Simulation summary

clean GaAs(110), surface As atom (bonded to 2 Ga, and to O of the adsorbate; 0.1 Å above the adsorbate-free surface's top heavy atom) beside reacted H2O2 (split into H2O (on Ga) and O (on As and Ga)), areal coverage of 0.74 per square nanometer by r²SCAN ΔSCF on r²SCAN+rVV10 geometries (remark: its lab check passed, but had no case like this; its calibration, in a metal, may not carry over; other products may be lower) -> EB(As 3d5/2) (adsorbate-free surface E_vac = 0, calibrated to one experimental line) 46.22 eV
amorphous In-Ga-Zn oxide (In:Ga:Zn = 1:2:1), O atom (neighbours Ga at 1.83 Å (which has 4 O), In at 2.10 Å (5 O), In at 2.16 Å (5 O)), defect-free, quenched sample 7 by LAK ΔSCF on r²SCAN geometries (remark: not checked against measurements; a learned potential made the glass) -> XPS chemical shift ΔEb of the O 1s level relative to its mean in the defect-free film -0.19 eV